Calculated properties

Task: estimate the r2SCAN+rVV10 result for a (10-12)-oriented C1 Ge3 Nb5 surface in P6₃/mcm, hexagonal.
Answer: work function 4.03 eV

Task: estimate the r2SCAN result for a (20-21)-oriented Ge1 Os3 P2 Zr3 surface in P-62m, hexagonal.
Answer: work function 4.11 eV

Q: What does r2SCAN give for a (001)-oriented intermetallic YZrNi₂ surface in P2₁/m, monoclinic (no spin)?
A: The work function is 2.35 eV.

Task: estimate the r2SCAN result for a (001) slab of lithium hafnium nitride (Li₅Hf₁₃N₁₆) in P2/m, monoclinic.
Answer: work function 2.61 eV

Q: What does r2SCAN+rVV10 give for a (0001) slab of titanium sulfide (Ti₁₅S₂₈) in P-3, trigonal?
A: The work function is 5.69 eV.

Task: estimate the r2SCAN result for the (110) surface of V9Mn8Fe2 in I4/mmm.
Answer: work function 4.53 eV

Task: estimate the PBEsol result for a (0001) slab of tungsten osmium nitride (W₂OsN) in P-6m2, hexagonal.
Answer: work function 5.78 eV

Q: What does r2SCAN give for a (211)-oriented gamma2-AuZn₃ surface?
A: The work function is 4.21 eV.

Task: estimate the r2SCAN result for a (010) slab of vanadium manganese silicide (V₃Mn₅Si₁₆) in P2₁/m, monoclinic.
Answer: work function 4.85 eV

Task: estimate the PBEsol result for a (102)-oriented B5 C1 N4 surface in Pmma, orthorhombic.
Answer: work function 4.81 eV

Q: What does r2SCAN give for a (0001) slab of silver oxide (Ag₃O) in P-31m, trigonal?
A: The work function is 4.71 eV.

Q: What does r2SCAN give for the (11-20) surface of Li3Ta8Ru3Ir5Sn3Ge5 in R3m?
A: The work function is 3.78 eV.